Computed values

At the rev-vdW-DF2 level, TlI-type tin monosulfide (+2.4% [001] uniaxial strain, lateral dimensions fixed) shows an electron effective mass m* of 0.21 mₑ. In the lab, unstrained SnS (orthorhombic, Pnma) shows an electron mass of 0.45 m_e (density-of-states).

According to PBE+D3, Ge₃N₈Si₂Sn in #6 (shear strain of +1.5% between the [001] and [010] directions) has an electron effective mass m* of 0.30 mₑ.

At the r2SCAN meta-GGA level, HfO₈Si₂Zr in #38 shows an electron effective mass m* of 0.42 mₑ.

According to DFT (PBE), Al₃GaIn₄N₈ in #8 (biaxial ε∥ = -0.5%, (001) plane) has an electron effective mass m* of 0.13 mₑ.

At the r2SCAN meta-GGA level, GeO₆Ti₂ in #21 (remark: doubtful) shows an electron effective mass m* of 1.64 mₑ.

At the DFT-LDA level, GeN₂OSi in #8 shows an electron effective mass m* of 0.59 mₑ.

At the DFT (PBE) level, BiCaMg₂P in #156 (biaxial ε∥ = +1.2%, (112̄0) plane) (remark: doubtful) shows an electron effective mass m* of 0.37 mₑ.

According to DFT-LDA, AsCaO₆V in #8 (biaxial ε∥ = +0.5%, (001) plane) has an electron effective mass m* of 4.41 mₑ.

At the PBE+D3 level, C₂SiSn in #186 shows an electron effective mass m* of 0.35 mₑ.

At the DFT (PBEsol) level, GeSi₅ in #51 (-0.8% [010] uniaxial strain) (remark: doubtful) shows an electron effective mass m* of 0.26 mₑ.

At the DFT (PBEsol) level, SrTiO3 in P63/mmc (+2.4% biaxial strain in the (0001) plane) shows an electron effective mass m* of 0.63 mₑ. In the lab, SrTiO3 (phase not stated) shows an electron mass of 5.1 m_e (7.5e+19 carriers per cm³, 4.2 K, density-of-states, all ellipsoids, n-type hydrogen-reduced, magnetic susceptibility).

At the DFT (PBEsol) level, AlGaN₄Sc₂ in #44 (remark: doubtful) shows an electron effective mass m* of 0.26 mₑ.